Calculated properties

Formula & Symmetry & System & Theory & Average volume per atom [A^3/atom] \\
\hline
orthorhombic MgPb3Se2Te2 & Cmm2, orthorhombic & - & r2SCAN & 31.6 \\
cubic NbRuCo4 & F-43m, cubic & - & PBEsol & 11.9 \\
Ca2Sr2SiGe & P-4m2 & at 1.5 GPa & r2SCAN & 32.6 \\
orthorhombic Ag6Au2In & Immm, orthorhombic & - & r2SCAN & 17.8 \\
tetragonal Y2RePt3Si4 & P-4m2, tetragonal & - & PBEsol & 16.8 \\
TlSe-type InGaSe2 & - & under biaxial strain of +1.2% in the (001) plane & r2SCAN & 26.6 \\
Na2SrO2 & P-3m1 & - & LDA & 14.4 \\
Be2SnGeAs4 & I-4 & - & MACE-MPA-0 (machine-learned potential) & 21.5 \\